According to HSE06 hybrid DFT, Ca3Hf2ZrN6 in C2/m, no. 12 has a mean separation ⟨d⟩ between hafnium and its 6 closest neighbors of 2.236 Å and a mean separation ⟨d⟩ between zirconium and its 6 closest neighbors of 2.246 Å.